formula; system; method; remark; activation free energy at 25 °C (largest rise from the reactants or any earlier minimum) [kJ mol⁻¹]
aqueous-phase reaction Si(CH2OH)(OH)2-OSiH3 + H3PO4 breaking the Si-O bond (cluster model of a low-k film or silane monolayer); 3 further explicit waters, etchant at 1 mol/L, an alternative to the lowest path found, associative path; r²SCAN-D4/SMD//B3LYP-D4; this method missed its lab check; 64.1